Computed values

According to r2SCAN, durangite (AlAsFNaO$_{4}$) has a magnetization M of 0.00 μ_B/atom.
At the HSE06 level, O$_{10}$SrV$_{4}$ (space group P$\bar{1}$, no. 2) shows a computed VBM–CBM gap of 2.01 eV.
At the r2SCAN level, the (31-1) surface of Zr2CuSi2 (space group C2/m) shows a work function of 4.13 eV.
At the r2SCAN+rVV10 level, EuZn2Sb2 (space group P-3m1) shows an average volume per atom of 25.9 Å^3/atom.